r2SCAN gives Mg_{Ag} in rhombohedral VAg₃S₃Se [R3m] (on 1 of 12 sublattice sites) a substitution energy E_sub of -2.25 eV.
PBEsol+DMFT predicts that the monoclinic VSr₂N₃ (001) surface [C2/c] (6.1 Å slab) has a maximum PM-phase persistent d-shell moment of 0.052 μ_B and a largest instantaneous d-electron local moment of 1.606 μ_B.
r2SCAN+D3(BJ)-ATM predicts that Ba substituting for Rb in RbCN5O2 [P1] (1 in 4) has a calculated width of the largest electronic gap close to EF of 2.632 eV and a calculated occupied-unoccupied gap of 0.000 eV.
HSE12 gives the thortveitite-type cobalt pyrophosphate (110) surface (15.0 Å slab) an E_vac − E_CBM of 2.70 eV.
PET-OMat-S (machine-learned potential) predicts that rhombohedral Sc₂Ga₃InN₆ [R3] has a cell volume per atom of 13.5 A^3/atom.
rev-vdW-DF2 gives the tetragonal NiRuW₂ (100) surface [I4/mmm] (7.6 Å slab) an E_vac − EF of 4.84 eV.
r2SCAN predicts that Gd_{In} in cubic indium monotelluride (InTe) [Fm-3m] (on 1 of 16 sublattice sites) (remark: doubtful) has a substitution energy E_sub of -2.40 eV.
LDA predicts that Ga_{Te} in monoclinic TeSe₂ [C2] (on 1 of 8 sublattice sites) (remark: doubtful: it includes the strain energy of another functional's geometry) has a substitution energy E_sub of -0.70 eV.
PET-OMAD-S (machine-learned potential) gives neutral Pt_{Ag} in rhombohedral AgPtF₆ [R-3] (pure-element reservoirs, 32-atom supercell) a defect formation enthalpy ΔHf of 1.29 eV.
HSE06 gives ScAl3Se4Te2 [C2] a max. Γ phonon freq. (computed cell) of 348.1 cm⁻¹.
MACE-MPA-0 (machine-learned potential) predicts that MnFeS3 [P21/m] has a cell volume per atom of 15.6 A^3/atom.
PBEsol+SOC predicts that the tetragonal Co₂SrPAs (100) surface [I4mm] (3.8 Å slab) has a density of states N(E) averaged over approximately EF ± 0.2 eV of 0.960 states/eV per atom, a maximum local spin moment of 0.771 μ_B and a maximum magnitude of the site-projected orbital moment of 0.034 μ_B.
r2SCAN predicts that the (11-20) surface of RuNi2Cu [R3m] (5.1 Å film) has an average nearest-neighbor distance of 2.393 angstrom, an extent of the slab's atomic coordinates along the surface normal of 3.696 angstrom and a minimum interatomic distance of 2.336 angstrom.
HISS gives the tetragonal AlGaCa₆ (100) surface [I4/mmm] (13.1 Å slab) a calculated energy gap of 0.00 eV.
PET-OMat-S (machine-learned potential) predicts that Y_{Sc} in orthorhombic Ga₈RhSc₂ [Cmmm] (on 1 of 6 sublattice sites) has a substitution energy E_sub of -0.16 eV.
PBEsol predicts that trigonal Nb₃Ta₄ZrN₈ [P3m1] (remark: doubtful) has a density of states N(E) averaged over approximately EF ± 0.4 eV of 0.249 states/eV per atom.
r2SCAN predicts that the (100) surface of TiMnO4 [I-4m2] (7.4 Å film) has an average nearest-neighbor distance of 1.835 angstrom, an extent of the slab's atomic coordinates along the surface normal of 5.971 angstrom and a minimum interatomic distance of 1.780 angstrom.
SevenNet-l3i5 (machine-learned potential) predicts that cubic InIrY₄ [F-43m] has an E_form of -0.60 eV/atom.
r2SCAN gives a neutral C interstitial in Ti5Si3 [I4/mcm] (32-atom cell, Si-rich) a defect formation enthalpy ΔHf of 0.12 eV.
PBEsol gives substitutional vanadium on the aluminum site in monoclinic AlWO₄ [C2/m] (on 1 of 8 sublattice sites) a total magnetization of the cell of 2 μ_B and a maximum local spin moment of 1.367 μ_B.
PBEsol gives I substituting for Se (site 3 of 5) in Pb2Sn4SSe5 [P1] (1 in 10) an a-axis lattice constant of 4.262 angstrom, a b lattice parameter of 7.413 angstrom, a unit-cell edge length c of 11.21 angstrom, a mean dopant–neighbour distance over the 6 closest atoms of 3.226 angstrom and a change in cell volume per atom of 2.939 %.
SCAN+rVV10 gives a neutral O interstitial in NaHCN2 [Pbcm] (40-atom cell, from the pure elements) (remark: doubtful: it includes the strain energy of another functional's geometry) a defect formation enthalpy ΔHf of -0.05 eV.
HSE06 gives neutral V_{Ta} in tetragonal GaPt₆Ta [P4/mmm] (32-site supercell) a density of states N(E) averaged over approximately EF ± 0.4 eV of 0.430 states/eV per atom.
rev-vdW-DF2 predicts that neutral V_{Sn} (4-fold site) in tetragonal Sn₃AgRh₄Sr₂ [P-4m2] (pure-element reservoirs, 30-atom supercell) has a defect formation enthalpy ΔHf of 2.71 eV.
r2SCAN+SOC predicts that Zr substituting for Ti (next to 1 C and 5 N) in Ti3HfCN3 [Amm2] (8.33% Zr) has a density of states N(E) averaged over approximately EF ± 0.4 eV of 0.348 states/eV per atom.
PBEsol gives CuRh2Sn2 [Pmma] a density of states N(E) averaged over approximately EF ± 0.4 eV of 0.479 states/eV per atom.
r2SCAN predicts that a neutral B vacancy (site 1 of 3) in CrB2 [P63/mmc] (48-atom cell) has a density of states N(E) averaged over approximately EF ± 0.4 eV of 0.392 states/eV per atom.
AM05 predicts that the rhombohedral HgMgI₂ (11-20) surface [R-3m] (12.3 Å slab) (remark: doubtful: it includes the strain energy of another functional's geometry) has a γ_surf of 0.10 J/m^2.
r2SCAN predicts that a neutral Ni vacancy (next to 1 Si and 7 V) in V3CoNi2Si3 [P3m1] (36-atom cell, from the pure elements) has a defect formation enthalpy ΔHf of 0.03 eV.
r2SCAN+D3(BJ) predicts that Ta4TiNb4 [Fmmm] has a calculated energy gap of 0.00 eV.
BEEF-vdW gives Cd_{Au} (site 2 of 2) in hexagonal AgAu₆Mg [P-6m2] (on 1 of 18 sublattice sites) (remark: doubtful) a density of states N(E) averaged over approximately EF ± 0.4 eV of 0.316 states/eV per atom.
PBEsol predicts that rhombohedral In₆Au₁₂Pd [R-3] has a cell volume per atom of 18.7 A^3/atom.